{"compound": "Y2PaTc2", "space_group": "C2/c", "method": "isotropic Eliashberg theory in r2SCAN", "isotropic Eliashberg T_c (r2SCAN) [K]": 0.9}
{"compound": "AcZn2", "space_group": "Imma", "method": "isotropic Eliashberg theory in r2SCAN", "isotropic Eliashberg T_c (r2SCAN) [K]": 6.3}
{"compound": "orthorhombic HfB", "space_group": "Cmcm", "method": "isotropic Eliashberg theory in r2SCAN", "isotropic Eliashberg T_c (r2SCAN) [K]": 0.2, "experiment": "HfB (cubic, Fm-3m): superconducting temperature 3.1 K"}
{"compound": "trigonal Ti₂NbC₃", "space_group": "P3̄m1", "method": "isotropic Eliashberg theory in r2SCAN", "isotropic Eliashberg T_c (r2SCAN) [K]": 2.8}
{"compound": "hexagonal Zr₂BeAl₃", "space_group": "P6₃/mmc", "method": "isotropic Eliashberg theory in r2SCAN", "isotropic Eliashberg T_c (r2SCAN) [K]": 0.0}
{"compound": "tetragonal TaPdPt₂", "space_group": "I4/mmm", "method": "isotropic Eliashberg theory in r2SCAN", "isotropic Eliashberg T_c (r2SCAN) [K]": 0.0}
{"compound": "orthorhombic Tm₃S₄", "space_group": "Cmmm", "method": "isotropic Eliashberg theory in r2SCAN", "isotropic Eliashberg T_c (r2SCAN) [K]": 0.0}
{"compound": "tetragonal Nb₄SnTe", "space_group": "P4mm", "method": "isotropic Eliashberg theory in r2SCAN", "isotropic Eliashberg T_c (r2SCAN) [K]": 4.1}
{"compound": "Co3NiSi4", "space_group": "R3", "method": "isotropic Eliashberg theory in r2SCAN", "isotropic Eliashberg T_c (r2SCAN) [K]": 0.0}
{"compound": "Sc2Mg3Ti2B12N", "space_group": "R3m", "method": "isotropic Eliashberg theory in r2SCAN", "isotropic Eliashberg T_c (r2SCAN) [K]": 1.5}
{"compound": "tetragonal CaNiCuP₂", "space_group": "I4̄m2", "method": "isotropic Eliashberg theory in r2SCAN", "isotropic Eliashberg T_c (r2SCAN) [K]": 0.0}
{"compound": "trigonal Ti₄Be₂C₅", "space_group": "P3̄m1", "method": "isotropic Eliashberg theory in r2SCAN", "isotropic Eliashberg T_c (r2SCAN) [K]": 0.0}
{"compound": "cubic V₆GeAs", "space_group": "Pm3̄", "method": "isotropic Eliashberg theory in r2SCAN", "isotropic Eliashberg T_c (r2SCAN) [K]": 13.9}
{"compound": "tetragonal Zr₂Nb₂In", "space_group": "P4/nmm", "method": "isotropic Eliashberg theory in r2SCAN", "isotropic Eliashberg T_c (r2SCAN) [K]": 10.0}
{"compound": "cubic Nb₂ReRu", "space_group": "Fm3̄m", "method": "isotropic Eliashberg theory in r2SCAN", "isotropic Eliashberg T_c (r2SCAN) [K]": 12.9}
{"compound": "rhombohedral HoTaC₂", "space_group": "R3̄m", "method": "isotropic Eliashberg theory in r2SCAN", "isotropic Eliashberg T_c (r2SCAN) [K]": 0.0}